Simulation summary

According to DFT (PBEsol), orthorhombic VW$_{3}$N$_{4}$ (Imm2) has a θ$_{D}$ from the mean sound velocity of 609.6 K.
According to PET-OMat-S (machine-learned potential), Hf2WTiC4 (R3m) (remark: without LO-TO splitting) has a highest phonon wavenumber at q = 0 (without LO–TO splitting) of 716 1/cm.
According to DFT (PBEsol), monoclinic Y$_{2}$PdGe (P2$_{1}$/m) has an enthalpy of formation of -0.9 eV per atom.
At the r2SCAN meta-GGA level, monoclinic SrMnZrN$_{3}$ (P2$_{1}$/m) (remark: doubtful) shows an incompressibility of 96 GPa.